Calculated properties

| Compound | Symmetry | Method | Remark | Formation energy [eV per atom] |
|---|---|---|---|---|
| CsTl2TaO4 | Cm | r²SCAN | - | -2.0 |
| Tl2LiYI6 | Fm-3m | N12 | - | -0.9 |
| CrSe2 | Pa-3 | LDA | doubtful: it includes the strain energy of another functional's geometry | -0.3 |
| Sc2TiInO | P4/mmm | GGA-PBEsol | - | -1.4 |